Computed values

hexagonal C1 Si1 (P-6m2) by GFN1-xTB (tight binding) -> calculated bandgap energy 2.2 eV; vs experiment: C1 Si1 (phase not stated): band gap = 3.0 eV (indirect, at low temperature)
orthorhombic Ca4 Fe1 O8 W1 (Cmmm) by PBE+U -> formation energy from the elements -2.8 eV/atom
rhombohedral Hf1 O6 Si1 Zn2 (R3) by PBEsol -> formation energy from the elements -2.5 eV/atom
orthorhombic As1 Ga2 In2 P3 (Pmm2), uniaxially strained by +2% along [100] by GLLB-SC -> directional harmonic mean hole mass ⟨1/mh*⟩⁻¹ 0.174 m_e
tetragonal ZrO2 by PBE -> compression modulus 165 GPa; vs experiment: ZrO2 (ZrO2 type, 7-coordinated, P21/c): bulk modulus = 210 GPa
tetragonal C1 Mg6 N1 Zn2 (P4/mmm), -0.8% (100) biaxial strain by PBE -> density of states within about 0.2 eV of the Fermi energy 0.330 states/eV per atom, E_strain 0.845 meV/atom, average in-plane normal stress (+ tensile, − compressive) -1.030 GPa
HfZrTa2Si4 (Pm) by LDA -> mean Ta-site bond distance (CN = 7) 2.636 Å
Li3CuB4C4 (P2/m), +3% uniaxial strain along [001], other dimensions held by PBE -> E_strain 3.733 meV/atom, stress along the uniaxial loading direction (positive for tension) 5.143 GPa
HgZn4S5 (R3m) by PBEsol -> directional harmonic mean hole mass ⟨1/mh*⟩⁻¹ 0.440 m_e, GH 28.99 GPa, aggregate Young's modulus Y (VRH) 76.88 GPa, C11 115.6 GPa, C12 51.28 GPa
AlInSeTe2, sheet by PBEsol -> calculated bandgap energy 0.0 eV
NiAg (R-3m) by LDA -> atomic volume 13 Å³/atom
orthorhombic Ba3 Co2 O5 (Immm) by r2SCAN -> highest spin moment of any atom 2.490 Bohr magnetons